DFT results

compound; symmetry; method; enthalpy of formation [eV atom⁻¹]
CaCu2AlSi; Imm2; r2SCAN meta-GGA; -0.3
Ni5IrSe12; C2/m; r2SCAN+rVV10; -0.3
SnVF5; Immm; r2SCAN+U; -2.8
ZrNiGe; P2_1/m; r2SCAN meta-GGA; -0.8
Cs2AgCaCl6; P4/mmm; r2SCAN+rVV10; -2.0
Rb3LaTe2O9; P6_3/mmc; r2SCAN meta-GGA; -1.9
CsSBr2; C2; r2SCAN+rVV10; -1.0
Ag2CuF5; Pbam; r2SCAN+U; -1.5
Tb2Rh3Si5; C2/c; r2SCAN meta-GGA; -1.0
V3SeI3Br4; P1; r2SCAN+U+rVV10; -0.8
UTiI6; C2/m; r2SCAN+U+rVV10; -1.1
Na2PtH8; C2/m; r2SCAN meta-GGA; -0.3